Simulation summary

compound, case, theory, remark, quadrupole coupling C_Q of ⁶⁷Zn [MHz], field-gradient asymmetry η
amorphous InGaZnO₄ generated with a cooling rate of 3 K/ps, "Zn atom (bonded to 4 O; to 5 O without the defect; 3.54 Å from the defect) at interstitial H (charge -1; as a hydroxyl; nearest metals Ga at 2.4 Å, Zn at 2.6 Å, Ga at 2.6 Å, In at 2.7 Å and In at 2.9 Å)", r2SCAN, "such values missed their lab check; a learned potential made the glass; metals trap two of the electrons, and in HSE06 such forms are almost never as stable as charge +1; includes a lasting rearrangement of the glass", 18.1, 0.87